Within r2SCAN+rVV10, a freestanding (100)-oriented antipolar Pbca ZrO2 thin film with a thickness of 6 cation layers (indexed on a 10.1 × 5.3 × 5.1 Å cell, with 2 HF taken up on each face per 27 Å² cell) (remark: the same calculation in HSE06 missed its lab check; sensitive to the arrangement of H; the k-mesh can miss a band edge) is found to have an ionization energy from the bulk VBM averaged over both surfaces of 8.03 eV.
a free-standing (001) film of 6 cation layers cut from polar orthorhombic (Pca21) HfO2 (polar axis c, 1×2 cell, with 1 × (O²⁻ added on the positive face and O²⁻ taken off on the negative face) per 52 Å² cell) was studied in HSE06 on r2SCAN+rVV10 geometries (remark: this method missed its lab check; the k-mesh can miss a band edge), where its bulk-based ionization potential (IP) of the positive polar face equals 8.42 eV and its IP (bulk VBM, P⁻ surface) equals 8.91 eV.
Within one-shot HSE06 on r2SCAN+rVV10 orbitals and geometries, a vacuum-separated Hf0.5Zr0.5O2 (010) slab containing 6 cation layers and constructed from the monoclinic structure (space group P21/c) (Hf and Zr in alternate planes, with 2 × (O added as a peroxide) on each face per 27 Å² cell) (remark: not checked against measurements; the k-mesh can miss a band edge) is found to have a two-surface average ionization energy (IE) of 8.60 eV, a χ (mean of both faces) of 3.60 eV and a calculated bandgap (counting any surface states) of 5.0 eV.
Within r2SCAN+rVV10, the 6-cation-layer unsupported (112) slab of anatase TiO2 (space group I41/amd) (at -2% biaxial strain, bare) (remark: not checked against measurements; the k-mesh can miss a band edge) is found to have a two-surface average ionization energy (IE) of 8.16 eV, a χ (mean of both faces) of 5.46 eV and a calculated bandgap (counting any surface states) of 2.7 eV.